* baddeleyite-type HfO2, niobium-fluorine pair (Nb_Hf–F_O): PBE0 binding energy (positive if they attract) (F_O(+1) + Nb_Hf(+1) → F_O–Nb_Hf(+2)) -0.34 eV, binding energy (positive if they attract) (F_O(+1) + Nb_Hf(0) → F_O–Nb_Hf(+1)) 0.02 eV, binding energy (positive if they attract) (F_O(+1) + Nb_Hf(-1) → F_O–Nb_Hf(0)) 0.45 eV